DFT results

Crystal	Space group	Case	Theory	E_vac − E_F [eV]
tetragonal ZnPt₅P (1 0 0)	P4/mmm, #123	outermost layer a half layer of Pt₂Zn, subsurface Pt₃P	r2SCAN meta-GGA	5.0
SrPdPt	Imma	(001) surface, ending in half a plane of Sr over 2 Pd	r2SCAN meta-GGA	3.1
AuGa	Pnma	(011) surface, ending in Ga over Au	r2SCAN meta-GGA	4.4
SrPt3Al2	P6/mmm	(10-10) surface, ending in half a plane of SrPt over Al	r2SCAN meta-GGA	3.0
orthorhombic RuNbP (1 0 0)	Pnma, #62	outermost layer Nb, subsurface Ru	r2SCAN meta-GGA	3.4
orthorhombic CrCa₃N₃ (1 1 0)	Cmcm, #63	outermost layer Ca, subsurface N and Ca	r2SCAN meta-GGA	2.8
hexagonal Sn₃Zr₅P (101̄0)	P6₃/mcm, #193	outermost layer Sn, subsurface Zr	r2SCAN meta-GGA	4.3
Co2Al2Si	P-3m1	(10-10) surface, ending in CoAl over CoAl	r2SCAN meta-GGA	4.5
orthorhombic ZnRhZr (1 3 0)	Cmcm, #63	outermost layer Rh, subsurface Zr	r2SCAN meta-GGA	3.9
skutterudite Co₂Ge₃S₃ (101̄1)	-	outermost layer Ge₂S₂, subsurface GeS₂	r2SCAN meta-GGA	5.0
Nb3MoO8	Cm	(100) surface, ending in O over NbO	r2SCAN meta-GGA	4.0
tetragonal Cu₂Pd₃Co (1 0 3)	P4/mmm, #123	outermost layer Cu2Pd3Co, subsurface Cu2Pd3Co	r2SCAN meta-GGA	4.8
monoclinic Ti₅TlSe₈ (1 0 0)	C2/m, #12	outermost layer Se, subsurface TlTi	r2SCAN meta-GGA	4.8
tetragonal Al₂Y₅Sb (1 0 1)	I4/mcm, #140	outermost layer Y, subsurface Y and Al	r2SCAN meta-GGA	2.9
tetragonal VHfGe (1 0 1)	P4/nmm, #129	outermost layer V, subsurface 2 Ge	r2SCAN meta-GGA	4.0
cubic AlMnRu₂ (1 1 0)	Fm3̄m, #225	outermost layer AlMnRu2, subsurface AlMnRu2	r2SCAN meta-GGA	4.6